Ga2TeS4 in I4/m
functional: r²SCAN+rVV10
occupied Te 5p band centre relative to the VBM: -2.42 eV
3p-projected electron count per S site in the occupied bands: 4.5
occupied S 3p band centre relative to the VBM: -3.06 eV

CsKUCl6 in P-31c
functional: r²SCAN+U
occupied U 5f band centre relative to the VBM: -0.77 eV
3p-projected electron count per Cl site in the occupied bands: 5.5
occupied Cl 3p band centre relative to the VBM: -2.31 eV

YCuMnTe3 in Cmcm
functional: r²SCAN+rVV10
occupied Te 5s band centre relative to the VBM: -11.32 eV
5p-projected electron count per Te site in the occupied bands: 4.6
occupied Te 5p band centre relative to the VBM: -2.81 eV

Ba2GePo2S2 in P2_1/m
functional: r²SCAN+rVV10
occupied Po 6p band centre relative to the VBM: -1.67 eV
3p-projected electron count per S site in the occupied bands: 5.0
occupied S 3p band centre relative to the VBM: -2.83 eV

CsTlVS3 in P-1
functional: r²SCAN+rVV10
occupied V 3d band centre relative to the VBM: -2.66 eV
3p-projected electron count per S site in the occupied bands: 4.7
occupied S 3p band centre relative to the VBM: -2.93 eV

CdSnAsP in I2_12_12_1
functional: r²SCAN+rVV10
occupied As 4s band centre relative to the VBM: -10.69 eV
4p-projected electron count per As site in the occupied bands: 4.0
occupied As 4p band centre relative to the VBM: -2.50 eV
3p-projected electron count per P site in the occupied bands: 4.1
occupied P 3p band centre relative to the VBM: -2.73 eV

ordered GaAs0.875P0.125 in F-43m
functional: r2SCAN
occupied As 4p band centre relative to the VBM: -3.04 eV
3p-projected electron count per P site in the occupied bands: 3.7
occupied P 3p band centre relative to the VBM: -3.38 eV

Cs2GeBr2Cl4 in I4/mmm
functional: r²SCAN+rVV10
occupied Br 4p band centre relative to the VBM: -1.09 eV
3p-projected electron count per Cl site in the occupied bands: 5.5
occupied Cl 3p band centre relative to the VBM: -1.77 eV

Rb3TaTe2S2 in Fmm2
functional: r²SCAN+rVV10
occupied Te 5p band centre relative to the VBM: -1.07 eV
3p-projected electron count per S site in the occupied bands: 4.8
occupied S 3p band centre relative to the VBM: -1.97 eV

NaSnBrCl2 in P2_1/m
functional: r²SCAN+rVV10
occupied Cl 3p band centre relative to the VBM: -2.81 eV

K6EuBr8 in Fm-3m
functional: r²SCAN+rVV10
occupied Br 4p band centre relative to the VBM: -4.48 eV

GePS in Pnna
functional: r²SCAN+rVV10
occupied S 3p band centre relative to the VBM: -2.67 eV